DFT results

Ga2Al3P5 [R3m] / HSE06 / calculated smallest direct gap: 2.979 eV
SrPtO3 [Cmcm], (110) slab, 9.2 Å film / r²SCAN / ionization energy: 4.61 eV
AlTe [Fm-3m] / vdW-DF-cx / density of states within about 0.4 eV of the Fermi level: 0.425 states/eV per atom
AgInTe2 [I-42d], Br substituting for Te, 1 in 16 / r²SCAN / lattice constant a: 6.522 Å / lattice constant c: 12.93 Å / mean distance from the doped site to its 4 nearest neighbours: 2.962 Å / change in volume per atom: 0.778 %
Rb2Pt4Se3S3 [P1] / LAK (remark: doubtful: it includes the strain energy of another functional's geometry) / formation energy: -0.84 eV per atom
Au4Al [I4/m], neutral Al vacancy, 25-atom cell, Au-rich / HSE06 (remark: doubtful: it includes the strain energy of another functional's geometry) / formation energy: 0.28 eV
Sn3S2Se4 [P-3m1], phosphorus-for-sulfur substitution, 25% P / r²SCAN+D3(BJ) / lattice constant a: 3.816 Å / lattice constant c: 17.70 Å / mean distance from the doped site to its 3 nearest neighbours: 2.496 Å / change in volume per atom: -1.294 %
Mo3Co3Al2 [R32], (10-10) slab, 8.0 Å film / r²SCAN / density of states within about 0.2 eV of the Fermi level: 1.007 states/eV per atom
KBaSb [P31m] / r²SCAN / lattice constant a: 9.027 Å / lattice constant c: 5.226 Å
La2AgF8 [C2/m], (010) slab, 11.3 Å film / WC / calculated band gap: 0.00 eV
Nb2W3Mo4 [P-3m1], (11-20) surface, 8.9 Å film / r²SCAN / surface energy: 3.08 J/m²
HfTiPt2Se8 [C2], isolated sheet, 1 layer / rVV10 (remark: doubtful: the cells may differ in a second way, such as a distortion that only some of them made, so their differences needn't come from the stated change) / mean distance to the nearest neighbour: 2.540 Å
ZrNb3V8 [P3m1], tantalum-for-vanadium substitution (site 2 of 4), 1 in 24 / AM05 (remark: doubtful: it includes the strain energy of another functional's geometry) / substitution energy: 0.19 eV
InAl2P2Sb [Cm], nitrogen-for-phosphorus substitution (next to 3 Al and 1 In), 1 in 12 / r²SCAN+D4 / substitution energy: 0.50 eV
SrIrRh2Ga4 [R-3m], (10-10) surface, 6.1 Å film / HISS / calculated band gap: 0.00 eV
In5As2Sb3 [Imm2] / MACE-MPA-0 (machine-learned potential) / bulk modulus: 43 GPa
TaW2SnS8 [P3m1], neutral tungsten-site vacancy (site 1 of 2), 36-atom cell, from the pure elements / SevenNet-0 (machine-learned potential) (remark: doubtful: it includes the strain energy of another functional's geometry) / formation energy: 4.60 eV
KBiSSe [Cm] / GGA-PBEsol / formation energy: -0.81 eV per atom
Sc2Pt3Sn [P-3m1], (10-10) slab, 11.9 Å film / r²SCAN / calculated band gap: 0.00 eV
RhAuCuZn [F-43m], neutral zinc-site vacancy, 32-atom cell / r²SCAN / density of states within about 0.4 eV of the Fermi level: 0.430 states/eV per atom
Cr2Pd5Pt [I4/mmm] / LDA (remark: not the ground state) / calculated band gap: 0.00 eV
Zn3TeS2 [Cmc21] / r²SCAN / volume: 22.2 Å³ per atom
W2MoReS8 [Imm2], Sb substituting for W, 1 in 4 / MACE-MPA-0 (machine-learned potential) (remark: doubtful: it includes the strain energy of another functional's geometry) / substitution energy: 5.31 eV
HgSbAs [R3m], (11-20) slab, 7.8 Å film / HSE06 (remark: doubtful: it includes the strain energy of another functional's geometry) / surface energy: -0.01 J/m²